Within LDA, the (11-20) surface of CsKZn2As2 (space group P-3m1) (10.5 Å film) is found to have an ionization potential of 3.69 eV.